DFT results

| formula | functional | remark | result |
|---|---|---|---|
| 4H-CdBr2(0001)/cubic Si(110) interface, coincidence cell 3 | r2SCAN+rVV10 | - | work of separation 0.192 J/m²; shortest distance across 3.69 Å; interface dipole -0.221 eV |
| tetragonal Pd4Se(001)/cubic LaAlO3(110) interface, coincidence cell 3 | r2SCAN+rVV10 | this method failed a lab check: work of separation | work of separation 1.32 J/m² |
| TiSi2(111) (Fddd)/trigonal BaMg2As2(0001) interface | r2SCAN+rVV10 | this method failed a lab check: work of separation | work of separation 1.03 J/m² |
| α-BiTaO4(100)/orthorhombic MgSiN2(120) interface, coincidence cell 2 | r2SCAN+rVV10 | - | work of separation 2.34 J/m²; shortest distance across 1.63 Å; interface dipole 0.919 eV |
| tetragonal YSi2(001)/trigonal BaMg2P2(10-11) interface | r2SCAN+rVV10 | this method failed a lab check: work of separation | work of separation 0.984 J/m² |
| B2 VTc(110)/pyrochlore Ca2Nb2O7(110) interface | r2SCAN+rVV10 | this method failed a lab check: work of separation | work of separation 1.19 J/m² |
| fluorite CaF2(110)/rhombohedral CuRhO2(10-14) interface | r2SCAN+rVV10 | - | work of separation 0.468 J/m²; shortest distance across 1.96 Å; interface dipole -1.13 eV |
| fcc Ag(110)/cubic ZrO2(110) interface | r2SCAN+rVV10 | this method failed a lab check: work of separation | work of separation 0.907 J/m² |
| Y2Si2O7(110) (thortveitite type) covered by Ag(111) | r2SCAN+rVV10 | this method failed a lab check: a work of adhesion's change between two substrates | work of separation 0.700 J/m²; work of adhesion (at most twice the metal's surface energy) 0.696 J/m²; contact angle 116 degrees |
| tetragonal Nb3Si2(100)/bcc W(100) interface, coincidence cell 2 | r2SCAN+rVV10 | - | work of separation 5.11 J/m²; shortest distance across 2.42 Å; contact potential -0.0567 eV |
| bcc Na(100)/hexagonal C(0001) interface | r2SCAN+rVV10 | - | work of separation 0.384 J/m²; shortest distance across 2.74 Å; contact potential -1.62 eV |
| trigonal HfS2(0001)/rhombohedral GaF3(0001) interface | r2SCAN+rVV10 | - | work of separation 0.0939 J/m²; shortest distance across 2.95 Å; interface dipole 0.00549 eV |
| fluorite CaF2(111)/hexagonal ZnO(0001)B interface, coincidence cell 2 | r2SCAN+rVV10 | - | work of separation 0.952 J/m²; shortest distance across 2.20 Å |
| trigonal Tm2O2S(0001)/hexagonal ZnO(0001)A interface | r2SCAN+rVV10 | - | work of separation 2.01 J/m²; shortest distance across 1.99 Å; interface dipole -0.846 eV |
| Fm-3m Au(100) on Fd-3m ZnGa2O4(110), fit 4 | r2SCAN+rVV10 | this method failed a lab check: work of separation | work of separation 0.982 J/m² |
| bcc V(110)/orthorhombic Y3Ge5(001) interface | r2SCAN+rVV10 | - | work of separation 3.40 J/m²; shortest distance across 2.38 Å; contact potential 0.583 eV |
| hexagonal ScAl3C3(10-12)/rhombohedral Al4C3(0001) interface, coincidence cell 2 | r2SCAN+rVV10 | - | work of separation 1.71 J/m²; shortest distance across 1.66 Å; interface dipole 0.732 eV |
| trigonal BaMg2Bi2(10-11)/orthorhombic AgCu2PS4(010) interface | r2SCAN+rVV10 | - | work of separation 0.466 J/m²; shortest distance across 2.58 Å; interface dipole -0.507 eV |
| Fm-3m ScSe(100) on R-3c ZnCO3(10-14) | r2SCAN+rVV10 | this method failed a lab check: work of separation | work of separation 0.737 J/m² |
| Pnna BiTaO4(010) on Fd-3m Si(110) | r2SCAN+rVV10 | - | work of separation 1.64 J/m²; shortest distance across 1.64 Å; interface dipole -2.83 eV |
| TiSi2(111) (Fddd)/orthorhombic TiSi(210) interface, coincidence cell 2 | r2SCAN+rVV10 | - | work of separation 2.76 J/m²; shortest distance across 2.40 Å; contact potential 0.0839 eV |
| LiGaO2(010) (β-NaFeO2 type) covered by Ni(001) | r2SCAN+rVV10 | this method failed a lab check: a work of adhesion's change between two substrates | work of separation 1.83 J/m²; work of adhesion (at most twice the metal's surface energy) 1.83 J/m²; contact angle 112 degrees |
| I4/mmm In(110) on P213 CoSi(100), fit 2 | r2SCAN+rVV10 | - | work of separation 1.87 J/m²; shortest distance across 2.57 Å; contact potential -0.675 eV |
| fcc Al(100)/cubic BaSe(100) interface, coincidence cell 2 | r2SCAN+rVV10 | this method failed a lab check: work of separation | work of separation 0.500 J/m² |